Simulation summary

At the DFT-PBEsol level, a 2D form of Bi5SbS9 (strained +3% along both in-plane axes) shows an ionization energy of 6.19 eV.

At the PW91 level, LuGa3O6 in Cm (remark: doubtful: it includes the strain energy of another functional's geometry) shows an energy of formation of -2.21 eV/atom.

At the PET-MAD-S 1.6 (machine-learned potential) level, ordered Si0.5Ge0.5 in Pmma, No. 51 shows an energy of formation of 0.00 eV/atom.

According to PBE+U, KSbV2O8 in R-3, No. 148 (constrained to the KSbP2O8 lattice) has a calculated band gap of 2.99 eV.

At the DFT-PBEsol level, Cs2Pb2Br3I3 in Pmmm shows a hole mass (harmonic mean over directions) of 0.120 m_e, a shear modulus (Hill average) of 7.93 GPa and a Young's modulus (Hill average) of 20.89 GPa.

At the DFT-PBEsol level, AuIn2Sn2 in I4mm (remark: without LO-TO splitting) shows a top optical phonon of 123 cm-1.

When unstrained NiF2 (rutile, P42/mnm) is measured, a = 4.65, c = 3.08 Å and the density is 4.82 g/cm³. According to DFT-PBEsol, rutile NiF2 (+1.2% equibiaxial strain in (001)) has a lattice constant a of 4.692 Å, a lattice constant c of 3.010 Å, a density of 4.846 g/cm³, a mean distance to the nearest neighbour of 1.998 Å, a shortest distance from Ni to its first shell of neighbours of 1.998 Å and a longest distance from Ni to its first shell of neighbours of 2.004 Å.

Measurements on Ag2O (Pn-3m) find a band gap of 1.4 eV. According to DFT (LDA), Ag2O in Fm-3m has a calculated band gap of 0.00 eV.